Relaxed structures from a DFT study of the reaction O-WCl4* + H2 → O-WHCl3* + HCl (co-reactant's ligand exchange; following O-H* + WCl5 → O-WCl4* + HCl; the grafted W is bonded to one O and one OH of the surface) on α-cristobalite SiO2(101) with 4.9 single silanols per nm²

They can include metastable forms and reference structures, such as a clean host or a free molecule. Learned potentials proposed many of the starting structures, and made any amorphous part.

A slab (Cl4H17O64Si32W, net moment 1 μB), relaxed in r2SCAN+rVV10 with the first 40 atoms held:
118
Lattice="12.8567 0 0 -2.0524 12.6918 0 0 0 27.5" pbc="T T F"
H 7.08 2.814 6
H 3.353 5.987 6
H -0.375 9.16 6
H 8.755 12.333 6
H 1.73 0.184 6.474
H 10.859 3.357 6.474
H 7.132 6.53 6.474
H 3.405 9.703 6.474
O 5.86 1.102 7.332
O 2.133 4.275 7.332
O 11.262 7.448 7.332
O 7.535 10.621 7.332
Si 6.589 2.542 7.355
Si 2.862 5.715 7.355
Si -0.866 8.888 7.355
Si 8.264 12.061 7.355
Si 2.254 0.295 7.843
O 9.267 0.518 7.773
Si 11.383 3.467 7.843
O 5.539 3.691 7.773
Si 7.656 6.64 7.843
O 1.812 6.864 7.773
Si 3.929 9.813 7.843
O 10.941 10.037 7.773
O 0 2.816 7.898
O 9.129 5.989 7.898
O 5.402 9.162 7.898
O 1.675 12.335 7.898
Si 5.232 0.017 8.345
O 2.383 1.84 8.29
Si 1.505 3.19 8.345
O 11.512 5.013 8.29
Si 10.634 6.363 8.345
O 7.785 8.186 8.29
Si 6.907 9.536 8.345
O 4.058 11.358 8.29
O 7.806 2.577 8.414
O 4.078 5.75 8.414
O 0.351 8.923 8.414
O 9.481 12.096 8.414
Si 1.652 8.064 8.848
Si 9.103 1.715 8.862
O 10.406 2.672 8.865
Si 5.378 4.894 8.858
O 6.682 5.847 8.862
O 2.949 9.026 8.862
Si 10.784 11.237 8.856
O -0.777 12.199 8.861
O 5.209 0.683 9.817
O 1.487 3.845 9.814
O 10.629 6.996 9.829
O 6.971 10.208 9.801
O 1.481 7.463 10.336
O 8.9 1.14 10.365
O 5.188 4.358 10.373
O 10.645 10.649 10.358
O 5.459 8.543 11.147
Si 6.25 9.954 11.209
Si 4.526 0.515 11.265
O -0.019 2.256 11.275
Si 0.788 3.661 11.253
O 9.184 5.357 11.296
Si 9.953 6.784 11.277
O 1.608 11.834 11.267
O 5.206 11.155 11.483
O 3.581 1.765 11.626
O -0.203 4.899 11.564
O 8.937 8.005 11.588
Si 9.335 1.335 11.919
Si 5.634 4.604 11.915
Si 1.929 7.755 11.866
Si 11.05 10.92 11.907
O 2.028 9.352 12.098
O 10.817 0.767 12.189
O 7.09 3.98 12.194
O 3.405 7.19 12.174
O -1.711 12.499 12.204
O 9.41 2.899 12.3
O 5.773 6.175 12.271
Si 4.96 7.561 12.347
O -0.341 10.347 12.29
O 5.714 0.435 12.361
Si 12.365 1.176 12.399
O 1.957 3.716 12.362
Si 8.647 4.315 12.429
O 11.112 6.856 12.404
O 7.377 9.993 12.365
Si 1.222 10.711 12.361
Si -0.408 6.006 12.736
Si 8.704 9.136 12.729
Si 4.948 12.222 12.667
O 8.288 0.488 12.845
Si 3.278 2.883 12.772
O 0.862 7.005 12.816
O 9.968 10.14 12.822
O 4.552 3.875 12.869
O 5.26 8.361 13.743
O 1.722 11.319 13.812
O -0.232 1.802 13.873
O 8.9 4.978 13.892
H 4.896 10.347 13.959
O 4.533 11.258 13.975
H 6.149 8.255 14.115
O 8.325 8.436 14.148
H 0.684 1.8 14.186
O 2.837 2.216 14.177
H 9.803 4.927 14.232
O -0.74 5.294 14.158
H -0.196 4.556 14.449
H 8.786 7.632 14.406
H 3.501 1.751 14.716
Cl 2.459 8.896 15.284
W 2.698 11.213 15.397
Cl 5.205 0.837 15.519
Cl 0.982 11.393 16.841
Cl 4.385 10.876 16.901
H 9.245 10.961 20.613
H 9.09 11.686 20.618

A slab (Cl4H17O64Si32W, net moment 1 μB), relaxed in r2SCAN+rVV10 with the first 40 atoms held:
118
Lattice="12.8567 0 0 -2.0524 12.6918 0 0 0 27.5" pbc="T T F"
H 7.08 2.814 6
H 3.353 5.987 6
H -0.375 9.16 6
H 8.755 12.333 6
H 1.73 0.184 6.474
H 10.859 3.357 6.474
H 7.132 6.53 6.474
H 3.405 9.703 6.474
O 5.86 1.102 7.332
O 2.133 4.275 7.332
O 11.262 7.448 7.332
O 7.535 10.621 7.332
Si 6.589 2.542 7.355
Si 2.862 5.715 7.355
Si -0.866 8.888 7.355
Si 8.264 12.061 7.355
Si 2.254 0.295 7.843
O 9.267 0.518 7.773
Si 11.383 3.467 7.843
O 5.539 3.691 7.773
Si 7.656 6.64 7.843
O 1.812 6.864 7.773
Si 3.929 9.813 7.843
O 10.941 10.037 7.773
O 0 2.816 7.898
O 9.129 5.989 7.898
O 5.402 9.162 7.898
O 1.675 12.335 7.898
Si 5.232 0.017 8.345
O 2.383 1.84 8.29
Si 1.505 3.19 8.345
O 11.512 5.013 8.29
Si 10.634 6.363 8.345
O 7.785 8.186 8.29
Si 6.907 9.536 8.345
O 4.058 11.358 8.29
O 7.806 2.577 8.414
O 4.078 5.75 8.414
O 0.351 8.923 8.414
O 9.481 12.096 8.414
Si 1.652 8.064 8.848
Si 9.103 1.715 8.862
O 10.406 2.672 8.865
Si 5.378 4.894 8.858
O 6.682 5.847 8.863
O 2.949 9.026 8.862
Si 10.784 11.237 8.856
O -0.776 12.199 8.861
O 5.21 0.682 9.818
O 1.488 3.846 9.814
O 10.629 6.996 9.829
O 6.97 10.206 9.802
O 1.48 7.463 10.336
O 8.9 1.141 10.365
O 5.188 4.357 10.372
O 10.645 10.651 10.359
O 5.456 8.543 11.149
Si 6.25 9.953 11.209
Si 4.525 0.514 11.265
O -0.019 2.256 11.271
Si 0.788 3.661 11.25
O 9.181 5.358 11.294
Si 9.953 6.785 11.276
O 1.608 11.833 11.268
O 5.206 11.156 11.483
O 3.58 1.763 11.625
O -0.204 4.899 11.56
O 8.937 8.006 11.587
Si 9.335 1.338 11.919
Si 5.633 4.603 11.915
Si 1.926 7.754 11.867
Si 11.048 10.922 11.908
O 2.024 9.351 12.098
O 10.816 0.77 12.191
O 7.089 3.98 12.196
O 3.402 7.19 12.176
O -1.713 12.501 12.207
O 9.409 2.902 12.3
O 5.77 6.174 12.271
Si 4.957 7.56 12.348
O -0.343 10.349 12.292
O 5.713 0.435 12.361
Si 12.364 1.179 12.399
O 1.956 3.716 12.361
Si 8.645 4.317 12.429
O 11.111 6.854 12.405
O 7.376 9.992 12.367
Si 1.22 10.71 12.361
Si -0.411 6.001 12.735
Si 8.704 9.136 12.729
Si 4.948 12.223 12.665
O 8.287 0.491 12.845
Si 3.277 2.882 12.771
O 0.858 7.003 12.816
O 9.966 10.141 12.823
O 4.551 3.874 12.869
O 5.259 8.358 13.745
O 1.721 11.319 13.812
O -0.234 1.813 13.87
O 8.899 4.982 13.891
H 4.898 10.35 13.961
O 4.533 11.261 13.975
H 6.149 8.252 14.114
O 8.326 8.434 14.148
H 0.682 1.806 14.186
O 2.835 2.214 14.176
H 9.803 4.932 14.23
O -0.747 5.28 14.152
H -0.218 4.527 14.431
H 8.784 7.628 14.405
H 3.501 1.751 14.715
Cl 2.463 8.899 15.283
W 2.699 11.216 15.396
Cl 5.206 0.839 15.518
Cl 0.983 11.396 16.84
Cl 4.384 10.88 16.903
H 2.503 4.881 18.963
H 1.801 4.819 19.195

A slab (Cl4H17O64Si32W, net moment 1 μB), relaxed in r2SCAN+rVV10 with the first 40 atoms held:
118
Lattice="12.8567 0 0 -2.0524 12.6918 0 0 0 27.5" pbc="T T F"
H 7.08 2.814 6
H 3.353 5.987 6
H -0.375 9.16 6
H 8.755 12.333 6
H 1.73 0.184 6.474
H 10.859 3.357 6.474
H 7.132 6.53 6.474
H 3.405 9.703 6.474
O 5.86 1.102 7.332
O 2.133 4.275 7.332
O 11.262 7.448 7.332
O 7.535 10.621 7.332
Si 6.589 2.542 7.355
Si 2.862 5.715 7.355
Si -0.866 8.888 7.355
Si 8.264 12.061 7.355
Si 2.254 0.295 7.843
O 9.267 0.518 7.773
Si 11.383 3.467 7.843
O 5.539 3.691 7.773
Si 7.656 6.64 7.843
O 1.812 6.864 7.773
Si 3.929 9.813 7.843
O 10.941 10.037 7.773
O 0 2.816 7.898
O 9.129 5.989 7.898
O 5.402 9.162 7.898
O 1.675 12.335 7.898
Si 5.232 0.017 8.345
O 2.383 1.84 8.29
Si 1.505 3.19 8.345
O 11.512 5.013 8.29
Si 10.634 6.363 8.345
O 7.785 8.186 8.29
Si 6.907 9.536 8.345
O 4.058 11.358 8.29
O 7.806 2.577 8.414
O 4.078 5.75 8.414
O 0.351 8.923 8.414
O 9.481 12.096 8.414
Si 1.652 8.063 8.849
Si 9.103 1.715 8.862
O 10.405 2.672 8.865
Si 5.378 4.894 8.858
O 6.681 5.847 8.862
O 2.949 9.026 8.862
Si 10.784 11.238 8.855
O -0.776 12.199 8.861
O 5.21 0.682 9.818
O 1.488 3.847 9.813
O 10.624 6.997 9.829
O 6.97 10.207 9.802
O 1.482 7.463 10.337
O 8.902 1.136 10.363
O 5.188 4.354 10.371
O 10.647 10.651 10.358
O 5.457 8.545 11.151
Si 6.249 9.955 11.21
Si 4.526 0.516 11.265
O -0.021 2.262 11.271
Si 0.788 3.665 11.25
O 9.175 5.365 11.3
Si 9.95 6.79 11.278
O 1.609 11.835 11.269
O 5.207 11.158 11.484
O 3.58 1.764 11.625
O -0.201 4.903 11.562
O 8.94 8.015 11.592
Si 9.337 1.337 11.916
Si 5.635 4.601 11.913
Si 1.929 7.755 11.867
Si 11.053 10.928 11.905
O 2.027 9.352 12.097
O 10.819 0.769 12.19
O 7.089 3.975 12.195
O 3.406 7.191 12.178
O -1.706 12.507 12.199
O 9.413 2.903 12.288
O 5.773 6.173 12.265
Si 4.961 7.559 12.349
O -0.341 10.351 12.294
O 5.714 0.437 12.362
Si 12.365 1.182 12.397
O 1.956 3.717 12.36
Si 8.645 4.315 12.43
O 11.112 6.856 12.402
O 7.375 9.996 12.367
Si 1.224 10.711 12.363
Si -0.41 6.008 12.736
Si 8.707 9.148 12.732
Si 4.95 12.226 12.665
O 8.289 0.493 12.844
Si 3.277 2.883 12.771
O 0.861 7.006 12.817
O 9.97 10.153 12.823
O 4.551 3.875 12.868
O 5.267 8.351 13.746
O 1.725 11.317 13.814
O -0.231 1.81 13.869
O 8.898 4.963 13.897
H 4.908 10.356 13.966
O 4.537 11.264 13.977
H 6.156 8.239 14.118
H 0.685 1.807 14.182
O 2.834 2.216 14.175
H 9.804 4.926 14.23
O -0.744 5.289 14.156
O 8.33 8.462 14.158
H -0.211 4.54 14.437
H 8.858 7.725 14.477
H 3.499 1.752 14.715
H -1.315 8.76 14.818
H -1.081 8.185 15.228
Cl 2.48 8.895 15.281
W 2.704 11.212 15.397
Cl 5.2 0.838 15.523
Cl 0.985 11.38 16.839
Cl 4.389 10.884 16.906

A slab (Cl4H17O64Si32W, net moment 1 μB), relaxed in r2SCAN+rVV10 with the first 40 atoms held:
118
Lattice="12.8567 0 0 -2.0524 12.6918 0 0 0 27.5" pbc="T T F"
H 7.08 2.814 6
H 3.353 5.987 6
H -0.375 9.16 6
H 8.755 12.333 6
H 1.73 0.184 6.474
H 10.859 3.357 6.474
H 7.132 6.53 6.474
H 3.405 9.703 6.474
O 5.86 1.102 7.332
O 2.133 4.275 7.332
O 11.262 7.448 7.332
O 7.535 10.621 7.332
Si 6.589 2.542 7.355
Si 2.862 5.715 7.355
Si -0.866 8.888 7.355
Si 8.264 12.061 7.355
Si 2.254 0.294 7.843
O 9.266 0.518 7.774
Si 11.383 3.467 7.843
O 5.539 3.691 7.774
Si 7.656 6.64 7.843
O 1.812 6.864 7.774
Si 3.929 9.813 7.843
O 10.942 10.037 7.774
O 0 2.816 7.898
O 9.129 5.989 7.898
O 5.402 9.162 7.898
O 1.675 12.335 7.898
Si 5.232 0.017 8.345
O 2.383 1.84 8.29
Si 1.505 3.19 8.345
O 11.512 5.013 8.29
Si 10.634 6.363 8.345
O 7.785 8.186 8.29
Si 6.907 9.536 8.345
O 4.058 11.358 8.29
O 7.806 2.577 8.414
O 4.078 5.75 8.414
O 0.351 8.923 8.414
O 9.48 12.096 8.414
Si 1.653 8.064 8.846
Si 9.103 1.715 8.862
O 10.406 2.671 8.866
Si 5.378 4.894 8.858
O 6.681 5.847 8.863
O 2.95 9.027 8.862
Si 10.783 11.237 8.855
O -0.777 12.199 8.861
O 5.213 0.686 9.816
O 1.477 3.843 9.816
O 10.631 6.994 9.831
O 6.974 10.209 9.801
O 1.489 7.463 10.334
O 8.898 1.139 10.364
O 5.186 4.358 10.373
O 10.647 10.638 10.353
O 5.47 8.54 11.15
Si 6.258 9.953 11.21
Si 4.529 0.52 11.264
O -0.019 2.269 11.305
Si 0.79 3.672 11.264
O 9.186 5.354 11.297
Si 9.956 6.781 11.278
O 1.604 11.845 11.264
O 5.211 11.152 11.486
O 3.589 1.771 11.629
O -0.189 4.918 11.58
O 8.941 8.003 11.589
Si 9.341 1.33 11.917
Si 5.641 4.601 11.912
Si 1.944 7.769 11.858
Si 11.057 10.916 11.899
O 2.048 9.367 12.077
O 10.82 0.753 12.178
O 7.096 3.971 12.181
O 3.415 7.195 12.176
O -1.702 12.497 12.179
O 9.419 2.894 12.298
O 5.782 6.171 12.271
Si 4.972 7.559 12.349
O -0.333 10.341 12.282
O 5.716 0.432 12.36
Si 12.364 1.166 12.406
O 1.972 3.728 12.359
Si 8.651 4.307 12.426
O 11.109 6.848 12.411
O 7.385 9.994 12.366
Si 1.227 10.714 12.352
Si -0.394 6.03 12.748
Si 8.713 9.137 12.729
Si 4.952 12.221 12.665
O 8.29 0.488 12.845
Si 3.286 2.89 12.773
O 0.871 7.038 12.815
O 9.978 10.139 12.82
O 4.564 3.876 12.875
O 5.274 8.353 13.747
O 1.725 11.317 13.807
O -0.258 1.745 13.898
O 8.894 4.965 13.892
H 4.905 10.351 13.966
O 4.536 11.259 13.977
H 6.166 8.25 14.114
O 8.335 8.44 14.15
H 0.657 1.805 14.205
O 2.844 2.229 14.182
O -0.697 5.348 14.188
H 9.778 4.869 14.267
H 8.808 7.646 14.418
H 0.013 4.886 14.643
H 3.506 1.754 14.715
H 2.226 5.648 15.058
H 2.377 4.927 15.176
Cl 2.464 8.89 15.27
W 2.702 11.21 15.39
Cl 5.206 0.833 15.523
Cl 0.984 11.383 16.834
Cl 4.383 10.866 16.9

A slab (Cl4H15O64Si32W, net moment 1 μB), relaxed in r2SCAN+rVV10 with the first 40 atoms held:
116
Lattice="12.8567 0 0 -2.0524 12.6918 0 0 0 27.5" pbc="T T F"
H 7.08 2.814 6
H 3.353 5.987 6
H -0.375 9.16 6
H 8.755 12.333 6
H 1.73 0.184 6.474
H 10.859 3.357 6.474
H 7.132 6.53 6.474
H 3.405 9.703 6.474
O 5.86 1.102 7.332
O 2.133 4.275 7.332
O 11.262 7.448 7.332
O 7.535 10.621 7.332
Si 6.589 2.542 7.355
Si 2.862 5.715 7.355
Si -0.866 8.888 7.355
Si 8.264 12.061 7.355
Si 2.254 0.294 7.843
O 9.266 0.518 7.774
Si 11.383 3.467 7.843
O 5.539 3.691 7.774
Si 7.656 6.64 7.843
O 1.812 6.864 7.774
Si 3.929 9.813 7.843
O 10.942 10.037 7.774
O 0 2.816 7.898
O 9.129 5.989 7.898
O 5.402 9.162 7.898
O 1.675 12.335 7.898
Si 5.232 0.017 8.345
O 2.383 1.84 8.29
Si 1.505 3.19 8.345
O 11.512 5.013 8.29
Si 10.634 6.363 8.345
O 7.785 8.186 8.29
Si 6.907 9.536 8.345
O 4.058 11.358 8.29
O 7.806 2.577 8.414
O 4.078 5.75 8.414
O 0.351 8.923 8.414
O 9.48 12.096 8.414
Si 9.106 1.72 8.847
Si 5.38 4.892 8.85
Si 10.772 11.239 8.846
O 10.409 2.674 8.863
O 6.679 5.85 8.862
Si 1.651 8.063 8.852
O 2.948 9.026 8.867
O -0.77 12.181 8.869
O 1.547 3.813 9.832
O 10.686 7.019 9.815
O 6.914 10.186 9.823
O 5.252 0.613 9.851
O 8.908 1.147 10.338
O 5.212 4.3 10.341
O 10.503 10.67 10.334
O 1.471 7.48 10.35
O 9.277 5.309 11.197
Si 4.645 0.411 11.33
O 0.158 2.11 11.262
Si 0.92 3.539 11.292
Si 10.036 6.736 11.259
O 5.489 8.526 11.254
Si 6.283 9.937 11.286
O 1.755 11.703 11.348
O -0.115 4.731 11.637
O 8.998 7.915 11.614
O 3.65 1.629 11.676
O 5.282 11.138 11.678
Si 9.453 1.347 11.849
Si 5.743 4.531 11.855
Si 1.972 7.644 11.882
O -0.351 10.142 11.919
Si 11.031 10.817 11.85
O 10.917 0.688 12.007
O 7.211 3.902 12.076
O 3.451 7.058 12.102
O 9.611 2.91 12.231
O 5.865 6.101 12.196
Si 8.757 4.274 12.338
O 2.054 9.225 12.269
Si 1.154 10.544 12.268
O -1.637 12.359 12.295
Si 12.445 1.061 12.363
O 2.088 3.578 12.408
O 11.204 6.748 12.379
Si 4.996 7.452 12.368
O 7.474 9.925 12.377
O 5.799 0.379 12.453
O 8.408 0.616 12.828
Si 3.437 2.781 12.803
O 4.707 3.78 12.839
Si -0.348 5.873 12.761
O 0.932 6.863 12.839
Si 8.761 9.034 12.762
O 10.05 10.015 12.847
Si 5.118 12.274 12.831
O -0.254 1.763 13.818
O 8.958 4.973 13.798
O 1.15 11.131 13.833
O 5.165 8.068 13.854
H 9.849 4.91 14.171
O -0.712 5.186 14.19
H 6.061 8.193 14.192
O 8.41 8.316 14.175
O 3.176 2.142 14.267
H 8.717 7.412 14.304
O 5.062 11.684 14.323
H -0.283 4.351 14.404
H 0.298 1.314 14.471
H 4.494 10.945 14.575
H 3.921 1.94 14.837
W 1.069 10.986 15.622
Cl 2.948 9.62 15.705
Cl -0.871 12.264 15.822
Cl -0.061 9.309 16.61
Cl 2.183 12.543 16.817

A slab (Cl4H15O64Si32W, net moment 1 μB), relaxed in r2SCAN+rVV10 with the first 40 atoms held:
116
Lattice="12.8567 0 0 -2.0524 12.6918 0 0 0 27.5" pbc="T T F"
H 7.08 2.814 6
H 3.353 5.987 6
H -0.375 9.16 6
H 8.755 12.333 6
H 1.73 0.184 6.474
H 10.859 3.357 6.474
H 7.132 6.53 6.474
H 3.405 9.703 6.474
O 5.86 1.102 7.332
O 2.133 4.275 7.332
O 11.262 7.448 7.332
O 7.535 10.621 7.332
Si 6.589 2.542 7.355
Si 2.862 5.715 7.355
Si -0.866 8.888 7.355
Si 8.264 12.061 7.355
Si 2.254 0.294 7.843
O 9.266 0.518 7.774
Si 11.383 3.467 7.843
O 5.539 3.691 7.774
Si 7.656 6.64 7.843
O 1.812 6.864 7.774
Si 3.929 9.813 7.843
O 10.942 10.037 7.774
O 0 2.816 7.898
O 9.129 5.989 7.898
O 5.402 9.162 7.898
O 1.675 12.335 7.898
Si 5.232 0.017 8.345
O 2.383 1.84 8.29
Si 1.505 3.19 8.345
O 11.512 5.013 8.29
Si 10.634 6.363 8.345
O 7.785 8.186 8.29
Si 6.907 9.536 8.345
O 4.058 11.358 8.29
O 7.806 2.577 8.414
O 4.078 5.75 8.414
O 0.351 8.923 8.414
O 9.48 12.096 8.414
Si 1.653 8.064 8.848
Si 9.103 1.715 8.863
O 10.406 2.672 8.865
Si 5.378 4.894 8.858
O 6.681 5.847 8.863
O 2.95 9.026 8.862
Si 10.783 11.237 8.856
O -0.777 12.199 8.861
O 5.211 0.683 9.817
O 1.486 3.845 9.815
O 10.629 6.997 9.829
O 6.97 10.208 9.802
O 1.483 7.463 10.336
O 8.901 1.141 10.366
O 5.187 4.357 10.372
O 10.645 10.647 10.357
O 5.457 8.546 11.15
Si 6.25 9.956 11.209
Si 4.525 0.518 11.264
O -0.021 2.263 11.281
Si 0.788 3.667 11.254
O 9.181 5.361 11.295
Si 9.952 6.787 11.276
O 1.604 11.839 11.267
O 5.208 11.159 11.483
O 3.582 1.769 11.624
O -0.199 4.907 11.564
O 8.937 8.009 11.586
Si 9.336 1.338 11.92
Si 5.635 4.604 11.914
Si 1.93 7.759 11.866
Si 11.05 10.922 11.905
O 2.03 9.357 12.091
O 10.817 0.769 12.191
O 7.09 3.979 12.193
O 3.405 7.193 12.179
O -1.711 12.502 12.196
O 9.411 2.903 12.298
O 5.773 6.176 12.268
Si 4.961 7.562 12.349
O -0.341 10.348 12.291
O 5.712 0.436 12.361
Si 12.364 1.178 12.401
O 1.959 3.721 12.362
Si 8.646 4.317 12.428
O 11.109 6.856 12.405
O 7.377 9.995 12.367
Si 1.221 10.713 12.36
Si -0.408 6.013 12.738
Si 8.705 9.139 12.728
Si 4.948 12.225 12.666
O 8.286 0.494 12.845
Si 3.279 2.886 12.771
O 0.86 7.014 12.816
O 9.968 10.143 12.822
O 4.553 3.878 12.87
O 5.265 8.356 13.746
O 1.722 11.319 13.811
O -0.235 1.793 13.878
O 8.898 4.98 13.891
H 4.903 10.354 13.963
O 4.534 11.262 13.976
H 6.157 8.251 14.113
O 8.327 8.438 14.147
H 0.683 1.801 14.188
O 2.837 2.218 14.176
H 9.798 4.922 14.236
O -0.741 5.302 14.16
H 8.792 7.639 14.411
H -0.165 4.606 14.486
H 3.502 1.753 14.714
Cl 2.467 8.896 15.278
W 2.699 11.213 15.395
Cl 5.202 0.837 15.52
Cl 0.982 11.387 16.838
Cl 4.384 10.876 16.902
